Formula, System, Theory, Remark, Result
the reaction Ti(CH3NCH2)(N(CH3)2)* → Ti(N(CH3)2)* + CH3NCH2* on Al-terminated γ-TiAl(110), -, optB88-vdW//rev-vdW-DF2, the same calculation in rev-vdW-DF2 missed its lab check, activation barrier from the adsorbed reactant 1.69 eV
bond scission of adsorbed WOCl4 that gives WCl4* and O* on tungsten (110), -, optB88-vdW//rev-vdW-DF2, the same calculation in rev-vdW-DF2 missed its lab check; it probably has a faster way to split, activation barrier from the adsorbed reactant 0.13 eV; energy of the transition state relative to the gas-phase reactant -4.51 eV
the reaction CCO* → CO* + C* on Ru(0001), -, rev-vdW-DF2, this method missed its lab check, activation barrier from the adsorbed reactant 0.38 eV
the reaction CH3C(CH)OH* → CH3C(CH)O* + H* on Mo(110), -, optB88-vdW//rev-vdW-DF2, the same calculation in rev-vdW-DF2 missed its lab check, activation barrier from the adsorbed reactant 0.51 eV
reaction Si2* → 2 Si* on Co/Si-terminated CoSi(100), -, r²SCAN+rVV10//rev-vdW-DF2, the same calculation in rev-vdW-DF2 missed its lab check; the saddle has no imaginary mode on a rigid slab; the slab's lower magnetic state isn't used, activation barrier from the adsorbed reactant 0.35 eV
the reaction Rh(CH3C(CH2)CH3)(CO)2* → Rh(CO)2* + CH3C(CH2)CH3* on Al/Rh-terminated RhAl(110), -, RPBE//rev-vdW-DF2, -, activation barrier from the adsorbed reactant 0.30 eV
bond scission of adsorbed (CH3)3CNH2 that gives CH3C(CH2)(CH3)NH2* and H* on iridium (111), -, rev-vdW-DF2, this method missed its lab check, activation barrier from the adsorbed reactant 0.63 eV; energy of the transition state relative to the gas-phase reactant -0.94 eV
the reaction Mo(NH)Cl4* → MoCl4* + NH* on Mo/N-terminated β-Mo2N(001), -, rev-vdW-DF2, this method missed its lab check, activation barrier from the adsorbed reactant 1.10 eV
surface decomposition of NbBr5* to NbBr4* + Br* on the Si termination of NbSi2(10-12), -, r²SCAN+rVV10//rev-vdW-DF2, the same calculation in rev-vdW-DF2 missed its lab check; it probably has a faster way to split, activation barrier from the adsorbed reactant 0.11 eV; energy of the transition state relative to the gas-phase reactant -2.86 eV
the reaction CH3N(C)CH2CH2NCH* → CH3N(C)CH2CH2N* + CH* on Al/Ni-terminated NiAl(110), -, RPBE//rev-vdW-DF2, -, activation barrier from the adsorbed reactant 1.04 eV
the reaction Rh(C2H4)2(Cp)* → Rh(C2H4)(Cp)* + C2H4* on Rh(111) precovered with 1.9 (Cp) per nm², 1.57 nm² cell, optB88-vdW//rev-vdW-DF2, "the same calculation in rev-vdW-DF2 missed its lab check on clean surfaces' barriers; only an estimate, as no saddle converged", "activation barrier from the adsorbed reactant 1.00 eV; energy of the transition state less that on the clean surface, both relative to the gas -0.17 eV"
dissociation of adsorbed CoH(PF2)(PF3)2 into adsorbed Co(PF2)(PF3)2 and H on the Al/Co-terminated CoAl(110) surface, -, optB88-vdW//rev-vdW-DF2, the same calculation in rev-vdW-DF2 missed its lab check; the program warned about an electronic state, activation barrier from the adsorbed reactant 0.11 eV
Ta(NH2)(HI)I2* decomposition to Ta(NH2)I2* and HI* over the N-terminated (10-11) facet of epsilon-TaN, -, optB88-vdW//rev-vdW-DF2, the same calculation in rev-vdW-DF2 missed its lab check; the saddle is mainly another motion than the bond's breaking; further bonds break past the saddle, activation barrier from the adsorbed reactant 0.07 eV
bond scission of adsorbed CH3C(O)NCH2 that gives CH3C(O)NCH* and H* on copper (111), -, rev-vdW-DF2, this method missed its lab check, activation barrier from the adsorbed reactant 1.30 eV; energy of the transition state relative to the gas-phase reactant -0.02 eV
Al(CH2CHCH2)I2* fragmentation step giving AlI2* + CH2CHCH2* on an IrAl(110) slab with an Al/Ir mixed termination, -, r²SCAN+rVV10//rev-vdW-DF2, the same calculation in rev-vdW-DF2 missed its lab check, activation barrier from the adsorbed reactant 1.14 eV; energy of the transition state relative to the gas-phase reactant -3.04 eV
elementary step SiHCl2* + * → SiCl2* + H* on tetragonal MoSi2(112) with Si termination, -, rev-vdW-DF2, this method missed its lab check, activation barrier from the adsorbed reactant 0.60 eV